Calculated properties

The reaction SiH4(g) → SiH3* + H* (dissociative adsorption) at the two atoms of one dimer (bare Ge and bare Ge) on clean strained-Ge (001) surface (2×1, −1.5% in-plane strain) (2.48 nm² surface cell) was studied in r2SCAN+rVV10, where its Si–Ge distance for the bond formed in the reaction, in the product equals 2.38 Å and its H–Ge distance for the bond formed in the reaction, in the product equals 1.54 Å.